Simulation summary

crystal; symmetry; case; functional; remark; result
CoNiSi2; P21; -; BLYP; -; calculated VBM–CBM gap 0.00 eV
WZnGa₂; I-4m2; -; BEEF-vdW; without LO-TO splitting; highest-frequency Γ mode without LO–TO splitting 226 cm⁻¹
ordered Tl₂Se₂.₅Te₀.₅; I4/m; P = 1.5 GPa; vdW-DF; -; DOS within ~0.2 eV of E_F 0.535 states/eV per atom
KMg₄As₃; R-3m; -; r2SCAN; -; hole effective mass (harmonic mean over directions) 0.360 m0